DFT results

Q: What does GGA-PBEsol give for V_W× (site 2 of 2) in hexagonal ordered W0.6Mo0.4N (P-6m2) (supercell size: 40 atoms)?
A: The mean density of states in a window of roughly ±0.4 eV centred on E_F is 0.460 states/eV per atom.

Task: estimate the DFT-LDA result for tetragonal MoNbO4 (P-421m).
Answer: mean density of states in a window of roughly ±0.4 eV centred on E_F 0.408 states/eV per atom

Task: estimate the GGA-PBEsol result for Ga substituting for Si (next to 1 Hf, 2 Si, 4 Ti and 2 Zr) in HfZrTi2Si4 (P-1) (1 in 16).
Answer: mean density of states in a window of roughly ±0.4 eV centred on E_F 0.371 states/eV per atom

Q: What does r²SCAN give for Ti3Ni3BSi2 (P-62m)?
A: The mean density of states in a window of roughly ±0.4 eV centred on E_F is 0.787 states/eV per atom.

Q: What does vdW-DF-cx+U give for orthorhombic GdY5 (Amm2)?
A: The mean density of states in a window of roughly ±0.4 eV centred on E_F is 1.581 states/eV per atom, the spin polarization P close to the Fermi level is -0.53 % and the largest single-site spin moment (m_max) is 7.093 μ_B.

Task: estimate the GGA-PBEsol result for Ni substituting for Cu (9-fold site) in Cu2Sb (P4/nmm) (1 in 16).
Answer: mean density of states in a window of roughly ±0.4 eV centred on E_F 0.321 states/eV per atom

Q: What does r²SCAN give for Cr (Im-3m) (remark: doubtful)?
A: The mean density of states in a window of roughly ±0.4 eV centred on E_F is 0.648 states/eV per atom, the Drude plasma energy ħω_p averaged over directions is 7.229 eV and the (ρλ)_avg over directions is 6.053 10⁻¹⁶ Ω m².

Task: estimate the GGA-PBEsol result for S_Se (3-fold site) in triclinic Ir3Te4Se4 (P-1) (sublattice concentration 1/12).
Answer: mean density of states in a window of roughly ±0.4 eV centred on E_F 0.347 states/eV per atom

Q: What does GGA-PBEsol give for P_C in monoclinic Ti5C2N3 (C2/m) (sublattice concentration 1/6)?
A: The mean density of states in a window of roughly ±0.4 eV centred on E_F is 0.355 states/eV per atom.

Q: What does DFT-LDA give for orthorhombic TiNbB2 (Amm2)?
A: The mean density of states in a window of roughly ±0.4 eV centred on E_F is 0.430 states/eV per atom.

Q: What does LAK give for 3R-CaSi2 (remark: doubtful)?
A: The mean density of states in a window of roughly ±0.4 eV centred on E_F is 0.128 states/eV per atom.

Q: What does GGA-PBE give for tetragonal BaNi2P4?
A: The mean density of states in a window of roughly ±0.4 eV centred on E_F is 0.370 states/eV per atom.